| Crystal | Symmetry | Case | Functional | Remark | Substitution energy [eV] |
|---|---|---|---|---|---|
| CdPbI4 | R-3m, No. 166 | In_{Pb} center, 1 in 4 | vdW-DF | doubtful: it includes the strain energy of another functional's geometry | 0.8 |